Simulation summary

At the r2SCAN level, W_{i} migration in cubic NiSi2 (space group Fm-3m) shows a Bader charge of W (in the lowest state) of 0.13 e, a magnetic moment of W (in the lowest state) of 0 μB, a relaxation volume (in the lowest state) of 14.8 Å³, a shortest W-Si distance (in the lowest state) of 2.49 Å and a shortest W-Ni distance (in the lowest state) of 2.77 Å.